Computed values

- yttrium and germanium co-doped monoclinic ZrO<sub>2</sub> (P21/c) on 6.25% and 3.12% of cation sites respectively, with 1.56% of O sites vacant for charge compensation, cell and ions relaxed to zero stress, single Zr<sub>29</sub>Y<sub>2</sub>GeO<sub>63</sub> SQS cell: HSE06 on r2SCAN+rVV10 geometries (remark: not checked against measurements) highest occupied level relative to that of the polar Pca2_1 phase, aligned at the anions -0.01 eV, conduction band minimum relative to that of the polar Pca21 phase (aligned at the anions) 0.02 eV
- planar-constrained hexagonal h-GaN with 12.5% of the cations replaced by Ca and 12.5% by Zr, cell and ions relaxed to zero stress, single Ga<sub>36</sub>Ca<sub>6</sub>Zr<sub>6</sub>N<sub>48</sub> SQS cell: HSE06 on r2SCAN+rVV10 geometries (remark: not checked against measurements) valence band offset relative to the wurtzite phase (anion-aligned) 0.10 eV, CBM offset from the wurtzite phase with alignment at the anions 0.01 eV
- amorphous In-Ga-Zn-O (In:Ga:Zn = 2:2:1), O atom (bonded to 2 In and 1 Ga at 1.86 to 2.16 Å), sample 5, generated by quenching, no defect introduced: HSE06 on r2SCAN geometries (remark: such values missed their lab check; a learned potential made the glass) ¹⁷O quadrupolar coupling constant C_Q 5.55 MHz
- SiO<sub>2</sub>/Si<sub>3</sub>N<sub>4</sub>, O atom (bonded to 2 Si at 1.59 to 1.61 Å with an angle of 134°; 4.1 Å from the defect's centre; 0.7 Å into the amorphous SiO2 from the interface) at an O vacancy (charge 0; 2.7 Å into the amorphous SiO2 from the interface) in a stack: r2SCAN ΔSCF on HSE06 geometries (remark: atoms' shifts narrowly missed their lab check; one small model of the interface) defect-induced shift in the O 1s binding energy of the same atom -0.01 eV
- gaseous MoH(CO)2, name: dicarbonylhydridomolybdenum: binary-encounter-Bethe (BEB) theory on Hartree-Fock orbitals with an ωB97M-V threshold (remark: not checked against measurements; Hartree-Fock's electronic state may differ from DFT's) Maxwellian-averaged ionization rate coefficient at an electron temperature of 2 eV 6.2e-16 m³/s, Maxwellian-averaged ionization rate coefficient at an electron temperature of 3 eV 3.7e-15 m³/s, Maxwellian-averaged ionization rate coefficient at an electron temperature of 5 eV 1.9e-14 m³/s, Maxwellian-averaged ionization rate coefficient at an electron temperature of 10 eV 8.6e-14 m³/s
- bare (0001)-oriented cobalt surface, F atom (in F4S; bonded to S; F-S 1.62 Å) of reacted SF6 (split into F4S (on Co) and 2 × F (on Co)), θ = 1.19 nm⁻²: PBEsol ΔSCF on r2SCAN+rVV10 geometries (remark: not checked against measurements; other products may be lower) ΔBE(F 1s) vs. F bonded to S in SF<sub>6</sub>(g) (adsorbate-free surface work function Φ added) -3.23 eV
- one Sn atom on suspended graphene bearing a triple-vacancy defect, at the relaxed adatom position: r2SCAN+rVV10 Bader charge of Sn 1.03 e, local magnetic moment on the Sn atom from Hirshfeld partitioning 0.00 μB, M<sub>tot</sub> 0 μB, minimum Sn–C separation 2.12 Å
- a-HfO<sub>2</sub> with OH coverage of 6.7 nm⁻², N atom (bonded to 2 C and Zr, and to Hf of the surface) of intact adsorbed ZrCp(NMe2)3, θ = 0.84 nm⁻²: r2SCAN on r2SCAN+rVV10 geometries (remark: one small patch, and a learned potential made the glass; a bond of the surface opens) Bader atomic charge q(N) in the electronic ground state -1.27 e, final-state Bader charge of N, including the core-hole charge -1.20 e, adsorbate Bader electron gain in the core-hole state (overstates charge transfer) 0.16
- W (110), bare, MoCl5 adsorbed on a full inhibitor layer of butanoic acid (bound by nPrCOOH → C4H7O* + O* + ½ H2; 4.0 per nm²), less one molecule per cell,, 1.48 nm² periodic slab, gas held at 10 Pa: transition-state theory on optB88-vdW//r2SCAN+rVV10 (remark: not checked against measurements; with estimated vibrations) log10(equilibrium coverage) of the molecularly adsorbed species at 400 °C, as a fraction of sites and with reactions neglected 0.0
- reaction CO* → C* + O* on Si-terminated IrSi(011) (axes b < a < c): harmonic transition-state theory on optB88-vdW//rev-vdW-DF2 (remark: the same calculation in rev-vdW-DF2 missed its lab check on barriers) log10(k<sub>f</sub>/s⁻¹) at 200 °C -11.9, log10(k<sub>f</sub>/s⁻¹) at 300 °C -7.6, log10(k<sub>f</sub>/s⁻¹) at 400 °C -4.6, log10 of the reverse rate constant in s⁻¹ at 300 °C, per site at unit coverages 8.9, base-10 logarithm of the reactive sticking coefficient at 300 °C -11.7
- second transition state in the aqueous cleavage of the Ge-Cl bond of Ge(OH)3-Cl by acid hydrolysis with H3O⁺, 3 further explicit waters, etchant at 1 mol/L, associative path; at this point: 2 H transfers: B3LYP-D4/C-PCM r(Ge–Cl_leaving) 2.415 Å, magnitude of the imaginary frequency ν‡ 542 cm^-1
- Cu on Ga's site near the interface of amorphous Al2O3 on amorphous InGaZnO4, 1.9 Å into the amorphous InGaZnO4 from interface 1: HSE06 (remark: one site in one model; includes a wider rearrangement of the stack; its depth differs with its charge; this method missed its lab check) thermodynamic transition level ε(+2/0) relative to the valence band maximum of amorphous InGaZnO<sub>4</sub> 1.28 eV
- monoclinic Ga<sub>2</sub>O<sub>3</sub>, C<sub>i</sub> defect, overall spin moment 1 μB when the defect charge is +3, 0 μB when it is +2, metastable arrangement when it is +3: r2SCAN (remark: one charge is never the lowest (negative U); one vibration describes it poorly; the host also self-traps holes; from an extrapolated curve; such barriers missed their lab check, and real ones can be far lower) classical hole capture barrier at charge +2 from the configuration coordinate diagram 0.52 eV, ΔE<sub>b</sub> for h⁺ capture (Marcus), initial charge state +2 0.38 eV
- clean Si(111)-2×2 with adatoms, band of the symmetric C-H stretch of CH3 bonded to Si (one mode per cell) at the reacting site after the step SiH3CH3(g) → SiH2CH3* + H* (at an adatom and the nearest rest atom (bare Si and bare Si)), supercell cross-section 1.5 nm²: r2SCAN+rVV10 (remark: the product may have lower forms) harmonic frequency ω 3018 cm^-1, anharmonic wavenumber estimated from a Morse potential 2890 cm^-1, harmonic freq. (deuterated, H → D) 2166 cm^-1
- hydroxylated α-Al<sub>2</sub>O<sub>3</sub>(0001) slab carrying 15.3 bridging OH groups per square nanometer of surface, Si atom (in Cl5Si2; bonded to 3 Cl and Si) of the adsorbed product of the step O-H* + Si2Cl6 → O-Si(SiCl3)Cl2* + HCl (SiCl3 = trichlorosilyl), θ = 0.73 nm⁻²: r2SCAN+rVV10 (remark: the product may have lower forms) smallest bonded Si–Cl distance 2.05 Å, d<sub>max</sub>(Si–Cl) 2.11 Å, length of the Si–Si bond 2.41 Å, vertical offset Δz from the highest non-H atom of the pre-adsorption surface 2.9 Å
- B2 NiAl [Pm-3m], Fe<sub>Ni</sub> defect: r2SCAN (remark: not checked against measurements) Ω<sub>rel</sub> 0.8 Å3, solute local moment 1.5 μB, defect-induced magnetic moment change ΔM 2.0 μB, biaxial strain coefficient of the formation energy, (001) plane, tensile strain positive -6 meV/%, strain derivative of the defect formation energy under uniaxial tension along [100] -2 meV/%
- amorphous In-Ga-Zn oxide (In:Ga:Zn = 5:1:3), O atom (neighbours Zn at 1.99 Å (which has 4 O), Zn at 1.99 Å (4 O), Ga at 2.05 Å (5 O), In at 2.10 Å (5 O)), defect-free, quenched sample 3: r2SCAN ΔSCF (remark: not checked against measurements; a learned potential made the glass) core-electron binding energy shift ΔCEBE of O 1s from the O mean in the defect-free film -0.05 eV
- β-Si<sub>3</sub>N<sub>4</sub>(0001) (NH<sub>2</sub>: 6.0 nm⁻², NH: 6.0 nm⁻²), etch step (*N)2SnF2 + HCl(g) → (*N)SnClF2 + *NH (HCl breaking the Sn-N back bond; once the site has reacted with 1 HF; Sn in place of the reacting Si atom; the site also has a dative bond to *NH2), supercell cross-section 1.50 nm²: RPBE//r2SCAN+rVV10 (remark: not checked against measurements) energy change on forming the product from the separated reactants 0.06 eV
- vacant O site near the boundary between non-crystalline HfO<sub>2</sub> and non-crystalline SiO<sub>2</sub>, mixed Hf/Si coordination (1 Hf, 1 Si), 0.3 Å inside a-HfO<sub>2</sub> from interface 1: r2SCAN (remark: one site in one model; a lower structure may be missing; the same calculation in HSE06 missed its lab check) defect effective U parameter centered on charge state +1 -1.45 eV
- gaseous HfH⁺, singlet, cation of: hafnium monohydride: r2SCAN-D4//ωB97X-D3(BJ) singlet-to-triplet electronic energy change 0.05 eV
- Si2H6 adsorbed on Si-terminated CoSi2(111) precovered with 6.3 CH2CHCH2 per nm², 1.12 nm² cell: rev-vdW-DF2 (remark: the surface itself rearranges; the search may have missed a lower arrangement of the layer) max. Si-H bond length (adsorbate) 1.50 Å, Si–Si bond distance in the adsorbate 2.34 Å
- the reaction BHOC(CH3)(CHC(CH3)(O))* → BOC(CH3)(CHC(CH3)(O))* + H* on Mo(321): rev-vdW-DF2 (remark: not checked against measurements) reaction energy for separately adsorbed reactants and products -0.21 eV
- bare TiN(100), reaction MoCp2H2 → MoH2(C5H5)* + C5H5* (MoCp2H2 = bis(cyclopentadienyl)dihydridomolybdenum) at a full inhibitor layer of aniline (bound by aniline → C6H6N* + ½ H2; 4.5 per nm²), 1.78 nm² cell, gas at 10 Pa: transition-state theory on rev-vdW-DF2//r2SCAN+rVV10 (remark: not checked against measurements; from a constrained structure, not a true saddle; its electronic state is in doubt; the final products' energy is unknown; the inhibitors move aside, over an unknown barrier; with estimated vibrations) lg(r<sub>net</sub> / s⁻¹) per site, competing pathways excluded, T = 150 °C -50.9, lg(r<sub>net</sub> / s⁻¹) per site, competing pathways excluded, T = 250 °C -41.3, lg(r<sub>net</sub> / s⁻¹) per site, competing pathways excluded, T = 350 °C -34.8
- ion-pair production in the gas phase (e + HfF(OH)<sub>3</sub> → Hf(OH)<sub>3</sub>⁺ + F⁻ + e): B2GP-PLYP-D3(BJ)//ωB97X-D3(BJ) (remark: not checked against measurements) thermochemical onset at 0 K 9.98 eV